Simulation summary

At the OFR2 level, CoAu2SnIn (space group P3m1) (remark: doubtful: it includes the strain energy of another functional's geometry) shows a heat of formation of -0.01 eV/atom.